{"formula": "SrPbTi2O6", "sg": "P4mm", "xc": "DFT (PBE)", "elastic constant C13 [GPa]": 68.51, "elastic constant C33 [GPa]": 43.02, "elastic constant C44 [GPa]": 49.13, "Poisson's ratio (Hill average)": 0.254, "longitudinal speed of sound in a polycrystal [km/s]": 4.556, "transverse speed of sound in a polycrystal [km/s]": 2.617}
{"formula": "tetragonal ZrSiC2", "sg": "P4/mmm, No. 123", "xc": "DFT (PBEsol)", "elastic constant C13 [GPa]": 109.6, "elastic constant C33 [GPa]": 337.1, "elastic constant C44 [GPa]": 99.50, "Drude plasma energy (mean over directions) [eV]": 5.393, "Drude plasma energy (in the basal plane) [eV]": 5.008, "Drude plasma energy (along c) [eV]": 6.091}
{"formula": "tetragonal ordered PbHf0.5Ti0.5O3", "sg": "P4mm, No. 99", "xc": "r²SCAN+rVV10", "elastic constant C13 [GPa]": 93.08, "elastic constant C33 [GPa]": 149.6, "elastic constant C44 [GPa]": 39.68, "Poisson's ratio (Hill average)": 0.313, "longitudinal speed of sound in a polycrystal [km/s]": 4.793, "transverse speed of sound in a polycrystal [km/s]": 2.502}
{"formula": "rhombohedral SnSi13 (tin silicide)", "sg": "R3, No. 146", "xc": "GFN1-xTB (tight binding)", "elastic constant C13 [GPa]": 48.43, "elastic constant C33 [GPa]": 159.1, "elastic constant C44 [GPa]": 39.72, "Poisson's ratio (Hill average)": 0.278, "Vickers hardness (empirical estimate) [GPa]": 6.698, "longitudinal speed of sound in a polycrystal [km/s]": 7.517}
{"formula": "BaSnO2", "sg": "P4mm", "xc": "r²SCAN+rVV10", "elastic constant C13 [GPa]": 53.49, "elastic constant C33 [GPa]": 49.57, "elastic constant C44 [GPa]": 45.86, "Poisson's ratio (Hill average)": 0.288}
{"formula": "hexagonal SnS (tin sulfide)", "sg": "P-6m2, No. 187", "xc": "DFT-LDA", "elastic constant C13 [GPa]": 49.59, "elastic constant C33 [GPa]": 165.4, "elastic constant C44 [GPa]": 25.44, "Poisson's ratio (Hill average)": 0.356, "longitudinal speed of sound in a polycrystal [km/s]": 3.836, "transverse speed of sound in a polycrystal [km/s]": 1.815, "lab value": "SnS (Pnma): Poisson's ratio = 0.37 (ultrasonic pulse echo), longitudinal speed of sound = 3715 m/s, or 3.715 km/s (ultrasonic pulse echo), transverse speed of sound = 1701 m/s (ultrasonic pulse echo)"}
{"formula": "PbZrO2Se", "sg": "P4/mmm", "xc": "DFT (PBEsol)", "elastic constant C13 [GPa]": 26.99, "elastic constant C33 [GPa]": 156.6, "elastic constant C44 [GPa]": 20.57, "Poisson's ratio (Hill average)": 0.293}
{"formula": "Ge3Hf3N8", "sg": "P-6", "xc": "DFT (PBE)", "elastic constant C13 [GPa]": 86.55, "elastic constant C33 [GPa]": 265.8, "elastic constant C44 [GPa]": 34.79, "Poisson's ratio (Hill average)": 0.373, "longitudinal speed of sound in a polycrystal [km/s]": 5.267, "transverse speed of sound in a polycrystal [km/s]": 2.370}
{"formula": "tetragonal K4HF3", "sg": "P4/mmm, No. 123", "xc": "PBE+D3", "elastic constant C13 [GPa]": 10.98, "elastic constant C33 [GPa]": 52.13, "elastic constant C44 [GPa]": 10.77}
{"formula": "trigonal ordered In0.5Al0.5Sb", "sg": "P3m1, No. 156", "xc": "DFT-LDA", "elastic constant C13 [GPa]": 26.21, "elastic constant C33 [GPa]": 105.6, "elastic constant C44 [GPa]": 21.18, "Poisson's ratio (Hill average)": 0.280, "Vickers hardness (empirical estimate) [GPa]": 3.982, "longitudinal speed of sound in a polycrystal [km/s]": 4.084}
{"formula": "rhombohedral AgCu3O2 (silver copper oxide)", "sg": "R-3m, No. 166", "xc": "DFT (PBEsol)", "elastic constant C13 [GPa]": 84.54, "elastic constant C33 [GPa]": 109.0, "elastic constant C44 [GPa]": 6.19, "Poisson's ratio (Hill average)": 0.442, "longitudinal speed of sound in a polycrystal [km/s]": 3.939, "transverse speed of sound in a polycrystal [km/s]": 1.268}
{"formula": "trigonal Sc2Ge2Se5", "sg": "P-3m1, No. 164", "xc": "DFT-LDA", "elastic constant C13 [GPa]": 21.58, "elastic constant C33 [GPa]": 62.72, "elastic constant C44 [GPa]": 15.63}
{"formula": "hexagonal MoSeTe", "sg": "P-6m2, No. 187", "xc": "DFT-LDA", "elastic constant C13 [GPa]": 14.81, "elastic constant C33 [GPa]": 56.39, "elastic constant C44 [GPa]": 24.52}
{"formula": "WN", "sg": "P-6m2", "case": "on the lattice of TaN", "xc": "DFT (PBE)", "elastic constant C13 [GPa]": 202.2, "elastic constant C33 [GPa]": 599.5, "elastic constant C44 [GPa]": 74.99, "Poisson's ratio (Hill average)": 0.311, "longitudinal speed of sound in a polycrystal [km/s]": 5.571, "transverse speed of sound in a polycrystal [km/s]": 2.914}
{"formula": "ScInN2", "sg": "R-3m", "xc": "DFT (PBEsol)", "elastic constant C13 [GPa]": 98.61, "elastic constant C33 [GPa]": 349.5, "elastic constant C44 [GPa]": 82.59}
{"formula": "hexagonal ordered InSe0.5S0.5", "sg": "P-6m2, No. 187", "xc": "PBE+D3", "elastic constant C13 [GPa]": 15.01, "elastic constant C33 [GPa]": 41.84, "elastic constant C44 [GPa]": 9.19, "Poisson's ratio (Hill average)": 0.287}